r²SCAN+rVV10 run on YPt3 (111)/LiI (100) stack finished: shortest interfacial contact distance = 2.50 Å, dipole potential step across the interface = 0.502 eV
r²SCAN+rVV10 run on V3Si (100)/CaO (100) stack finished: shortest interfacial contact distance = 1.94 Å, dipole potential step across the interface = 2.34 eV
r²SCAN+rVV10 run on Nb3Te (111)/V2O5 (001) stack finished: shortest interfacial contact distance = 1.99 Å, dipole potential step across the interface = -3.47 eV
r²SCAN+rVV10 run on Ga (100)/MgBe2N2 (0001) stack finished: shortest interfacial contact distance = 2.17 Å, dipole potential step across the interface = 0.728 eV
r²SCAN+rVV10 run on Zn (0001)/Sb2Se3 (100) stack finished: shortest interfacial contact distance = 2.56 Å, dipole potential step across the interface = 0.142 eV
r²SCAN+rVV10 run on P63mc Ru7B3(11-20) on Fm-3m RbCl(110) finished: shortest interfacial contact distance = 2.46 Å, dipole potential step across the interface = 2.24 eV
r²SCAN+rVV10 run on hexagonal C (0001)/Sc2C (0001) stack finished: shortest interfacial contact distance = 2.35 Å, contact potential = 0.0366 eV
r²SCAN+rVV10 run on In (101)/SnS2 (0001) stack finished: shortest interfacial contact distance = 2.93 Å, dipole potential step across the interface = -1.34 eV